First-principles data

At the HSE06 on r2SCAN geometries level, an In atom (bonded to 5 O and 1 H; to 6 O without the defect; 2.32 Å from the defect) at an O vacancy holding one H (charge +1; as H on metal; the missing O was bonded to 2 In and 1 Ga; nearest metals Ga at 1.7 Å, In at 2.1 Å, In at 2.3 Å, Ga at 3.4 Å and Ga at 3.5 Å) in amorphous oxide of In and Ga in the atomic ratio 1:2 (remark: such values missed their lab check, which had only other elements; a learned potential made the glass) shows a quadrupole coupling C_Q of ¹¹⁵In of 342 MHz.

At the PBEsol ΔSCF on r2SCAN geometries level, a complex of a vacant O site and a Mg atom occupying a Sc lattice site in cubic Sc2O3 (charge -1, on the Sc site with 6 O at 2.12 Å, atom: Sc with 5 O at 2.07 to 2.17 Å, 2.1 Å from the defect) (remark: such values missed their lab check, which had only other elements) shows a core-level Sc 2p binding-energy shift (relative to the same site in the perfect crystal) of -1.46 eV and a core-level Sc 2p binding-energy shift (relative to the mean over Sc's sites in the perfect crystal) of -1.48 eV.

According to r²SCAN, antipolar orthorhombic (Pbca) HfO2 with In on 6.25% of the cation sites and compensating vacancies on 1.56% of the O sites (clamped to the polar phase's (111) plane at -2% biaxial strain, in its own lowest orientation, one quasi-random Hf30In2O63 cell) (remark: not checked against measurements) has a computed band gap (counting any defect levels) of 4.11 eV.

According to r²SCAN, an In atom (bonded to 6 O at 2.07 to 2.64 Å) in In-Ga-Zn oxide (amorphous, 3:1:1 metal atomic ratio) (no defects, quench #8) (remark: such values missed their lab check, which had only other elements; a learned potential made the glass) has a quadrupole coupling C_Q of ¹¹⁵In of 214 MHz and a field-gradient asymmetry η of 0.28.

At the PBEsol on r2SCAN geometries level, Fe migration by the vacancy mechanism in TaN [P-6m2] (on N's site, paired with a vacancy of N, rich limits set by the pure elements or spontaneous vacancies, ignoring other compounds) (remark: the same calculation in r2SCAN missed its lab check; may not be converged with the cell's size; a lower path may be missing; diffusion in real samples may be far faster) shows an activation energy of diffusion with equilibrium vacancies (Ta-rich) of 3.78 eV and an activation energy of diffusion with equilibrium vacancies (N-rich) of 6.45 eV.

At the TASK on r2SCAN geometries level, MgZnO2 (Pmc21) with Sb on 6.25% of the Zn sites (1.3×10²¹ cm⁻³) (ordered alloy, periodic array of neutral dopants, at the undoped r2SCAN lattice, site symmetry m, no spin-orbit coupling) (remark: not checked against measurements; another form is close in energy, and other methods may prefer it; dopant states pin the Fermi level, so the carrier count is an estimate) shows a computed mean energy of the impurity band in the gap (above the valence band edge) of 0.98 eV, a computed bottom of the impurity band in the gap (above the valence band edge) of 0.92 eV, a computed top of the impurity band in the gap (above the valence band edge) of 1.03 eV, a filling of the impurity band in the gap of 100 %, a share on Sb of the impurity band in the gap of 19 % and a share on Sb's neighbors of the impurity band in the gap of 53 %.

At the HSE06 on r2SCAN geometries level, an In atom (bonded to 6 O at 2.04 to 2.41 Å) in In-Ga-Zn oxide (amorphous, 5:1:3 metal atomic ratio) (no defects, quench #5) (remark: such values missed their lab check, which had only other elements; a learned potential made the glass) shows a quadrupole coupling C_Q of ¹¹⁵In of 306 MHz.

At the DD-PBE0 on HSE06 geometries level, a complex of interstitial H and a Cd atom occupying a Ga lattice site in GaP (charge -1, spin 1/2, about C3v symmetry, nucleus: Ga with 4 P at 2.33 to 2.37 Å, 7.75 Å from the atom with the most spin, mean of 3 alike) (remark: this charge is never the stable one) shows a net spin on the atom (in its Voronoi cell) of 0.009 electrons.

According to LAK on r2SCAN geometries, an O atom (bonded to 1 In, 1 Ga and 2 Zn; 3.50 Å from the defect) at an O vacancy with one H 3.9 Å away (charge -1; as H on metal; the missing O was bonded to 1 Ga and 3 Zn; the metals nearest to the vacant site are Ga at 1.6 Å, Zn at 1.6 Å, Ga at 2.0 Å, Ga at 3.2 Å and Ga at 3.3 Å) in In-Ga-Zn oxide (amorphous, 1:3:2 metal atomic ratio) (remark: such values missed their lab check; a learned potential made the glass; it may ionize in a larger cell; metals trap two of the electrons, and in HSE06 such forms are almost never as stable as charge +1) has a quadrupole coupling C_Q of ¹⁷O of -1.26 MHz.

According to r²SCAN, interstitial H in amorphous In-Ga-Sn-Zn oxide (In:Ga:Sn:Zn = 2:1:1:2) (q = -1, d(H–Zn) = 1.66, 1.73, 2.17 Å, shortest d(H–O) = 2.50 Å) (remark: a learned potential made the glass; this method's wavenumbers just missed their lab check) has a highest harmonic wavenumber of H of 1548 cm-1 and a Bader charge of H of -0.43 e.

At the r²SCAN level, the V_Al–P complex in cubic PtAl2 [Fm-3m] (P coordination: 4 Pt + 6 Al) (remark: rough, from a coarse k-mesh) shows a relaxation volume of -2.5 Å³.

At the ωB97X-D3(BJ) level, the transition state of the gas-phase silylation Rh(acac)(cod) + SiHCl3 → Rh(SiCl3)(cod) + Hacac (singlet path, step 1 of 2; Hacac: acetylacetone (enol), acac: acetylacetonate, cod: 1,5-cyclooctadiene) shows a H-O distance (bond that the reaction forms) of 2.40 Å and a H-O Mayer bond order (bond that the reaction forms) of 0.00.

At the TASK level, a Si vacancy near the Al2O3/4H-SiC(0001) interface (Si-terminated (0001) 4H-SiC/Al2O3 interface 1, site 3.3 Å from it on the 4H-SiC side, bonded to 4 C) (remark: one site in one model; the defect moves or rebonds away from this site; the same calculation in HSE06 missed its lab check) shows a transition level above valence band of 4H-SiC (+2/+1) of 1.09 eV and a transition level above valence band of 4H-SiC (+1/-1) of 1.51 eV.

At the PW6B95-D3(BJ)//ωB97X-D3(BJ) level, the entrance complex for the HfI3 + GeH3I abstraction channel of the gas-phase HfI4 + GeH3 reaction (multiplicity = 2) (remark: not checked against measurements; strong spin-orbit coupling is left out) shows an enthalpy at 298 K relative to the separated reactants of -42.7 kJ/mol.

At the HSE06-D3(BJ)//r2SCAN+rVV10 with a CCSD(T) cluster correction level, the etch step (*O)3SiCl + HCl(g) + H2O(g) → (*O)2SiCl2 + *OH + H2O(g) (HCl breaking the Si-O back bond, with H2O as the proton's relay) on α-cristobalite SiO2(101) with 4.9 single silanols per nm² (1.63 nm² cell) (remark: r2SCAN+rVV10 missed its lab check on barriers; a higher saddle may lie on the way; a lower path may exist; a proton is already shared or passed in the adsorbed state) shows an activation barrier (from the adsorbed state) of 2.31 eV.

At the r2SCAN on r2SCAN+rVV10 geometries level, a Si atom (bonded to 4 W of the surface) of reacted SiH2 (split into Si (on W) and 2 × H (on W)) on adsorbate-free W (110) facet (at a coverage of 0.88/nm²) (remark: other products may be lower) shows a Bader charge of Si (ground state) of -0.23 e, a Bader charge of Si (with the core hole, counting its charge) of -0.76 e and an adsorbate's gain of Bader electrons with the core hole (which overstates the charge transfer) of 1.53.